- IrMo3Te5 (No. 157): r²SCAN+rVV10 formation energy 0.04 eV/atom
- SrHf2CoP4 (No. 10): DFT (r2SCAN) density 6.62 g/cm³, cohesive energy 5.15 eV/atom, states at Fermi level 0.23 per eV per atom
- SrYMgZr2N5 (No. 160): DFT (r2SCAN) theoretical band gap 1.08 eV
- AgTiO2 (No. 194): r²SCAN+U formation energy -2.19 eV/atom
- Ba6AuScHf2Ti2O18 (No. 139): hybrid DFT (HSE06) theoretical band gap 2.52 eV
- VO2F (No. 9): DFT (r2SCAN) formation energy -2.59 eV/atom
- chalcopyrite CuAlSe2 (No. 122): r²SCAN+rVV10 formation energy -0.74 eV/atom
- FeSi (No. 12), (31-2)-oriented surface: DFT (r2SCAN) surface energy 1.91 J/m2
- LuNbGe (No. 62): DFT (r2SCAN) volume 20.0 Å³/atom
- K3SnTe3 (No. 12): DFT (r2SCAN) bulk modulus 14 GPa
- CrWF6 (No. 155), (10-14)-oriented surface: r²SCAN+U (remark: may be polar) surface energy 0.89 J/m2
- IrCuZn3 (No. 65): the RPA on the bulk modulus (on r²SCAN's orbitals) bulk modulus by the RPA 148 GPa
- TmCuO3 (Pnma): r²SCAN+U (remark: 4f moments left out) magnetic moment 0.00 μB/atom
- SnSF2 (No. 1): r²SCAN+rVV10 density 3.94 g/cm³, energy above competing phases 70 meV/atom, cohesive energy 3.91 eV/atom
- CsMnTe2 (No. 119): DFT (r2SCAN) magnetic moment 1.00 μB/atom
- Ba2SrAl2N4 (No. 14): DFT (r2SCAN) density 5.10 g/cm³, energy above competing phases 2 meV/atom, cohesive energy 4.73 eV/atom
- Y6O8(O2) (No. 12): DFT (r2SCAN) density 5.38 g/cm³, energy above competing phases 45 meV/atom, cohesive energy 6.91 eV/atom
- Ti2Ni3Bi3 (P-31m): r²SCAN+rVV10 largest atomic moment 0.23 μB, magnetisation 0.01 T, size of the spin polarisation at Fermi level 1 %
- CoCu2GeAs3 (No. 12): r²SCAN+rVV10 density 7.29 g/cm³, energy above competing phases 113 meV/atom, cohesive energy 3.85 eV/atom, states at Fermi level 0.21 per eV per atom
- ZnGaAlSe4 (No. 82): the Wannier-Mott model (on r²SCAN's masses and permittivity) (remark: by the Wannier-Mott model) theoretical binding energy of the exciton that the optical gap counts 0.04 eV
- SrO2 (Pa-3), (210) surface: DFT (r2SCAN) surface energy 0.63 J/m2
- U2Ir3Zn (No. 194): DFT (r2SCAN) volume 17.4 Å³/atom
- Fe3MoO6 (No. 148): hybrid DFT (HSE06) (remark: the magnetic order is undecided) magnetic moment 1.20 μB/atom
- Ba2Cu2Se3 (No. 12): DFT (r2SCAN) density 5.92 g/cm³, energy above competing phases 62 meV/atom, cohesive energy 4.15 eV/atom
- KNaMo2O6 (No. 123): r²SCANh formation energy -2.16 eV/atom
- Hf2TiN4 (No. 194): DFT (r2SCAN) volume 11.8 Å³/atom
- Cu4MgO3 (No. 25): DFT (r2SCAN) formation energy -1.08 eV/atom
- Y5VB6C3 (No. 156): DFT (r2SCAN) shear modulus 123 GPa, Young's modulus 295 GPa
- NbSn (Immm), no spin: DFT (r2SCAN) volume 20.5 Å³/atom
- Sr2Mo2O7 (R3m), j: 0.2, double counting: following, bands: r2scan, kelvin: 600: r²SCAN+DMFT at 600 K with J = 0.2 eV, paramagnetic paramagnet's gap by DMFT 0.0 eV, mass enhancement by DMFT 1.46, electronic heat capacity coefficient γ by DMFT, per formula unit 46.1 mJ/(mol K²), paramagnet's largest lasting local moment along one axis by DMFT 0.50 μB, largest instantaneous local moment along one axis by DMFT 1.58 μB
- TlRuO4 (P21/c): hybrid DFT (HSE06) largest atomic moment 1.44 μB, magnetisation 0.00 T, lead of parallel spins over the best other order -115 meV per magnetic atom
- LiZn2ScS4 (P-3m1): r²SCAN+rVV10 magnetic moment 0.00 μB/atom